Simulation summary

- CoSnCl5F in P1: PBEsol+U maximum local spin moment 2.707 Bohr magnetons
- ScZr4NbSi4 in P4/m: rev-vdW-DF2 (remark: doubtful: it includes the strain energy of another functional's geometry) formation energy per atom -0.86 eV per atom
- NbMo5PtAl in Pmm2: DFT-HSE06 calculated band gap 0.00 eV
- ZrGa2Al in I-4m2: DFT-r2SCAN a-axis length 3.887 angstrom, unit-cell edge length c 9.140 angstrom, theoretical density 6.197 g/cm3, mean distance to the closest neighbouring atom 2.748 angstrom
- ScCuOS in R-3m: DFT-PBEsol (remark: without LO-TO splitting) highest-frequency Γ mode without LO–TO splitting 501 1/cm
- Ba2BiSbO6 in R-3: PBEsol0 calculated band gap 3.43 eV
- PbSi2CGe2 in Imm2: DFT-PBEsol formation energy per atom 0.44 eV per atom
- MgSe in R3m, -1.6% strain applied along the [1-100] axis: DFT-r2SCAN average Poisson strain 0.547 %
- ZrRuCuZn in Pmmm: DFT-HSE06 volume 15.2 Å³/atom
- Rb2PdCl2FBr in Amm2: DFT-r2SCAN formation energy per atom -1.77 eV per atom
- Pt2CuGa2 in P-3m1: DFT-PBEsol calculated band gap 0.00 eV
- NaNbO2 in R3m: GW (G₀W₀@HSE06) calculated band gap 2.52 eV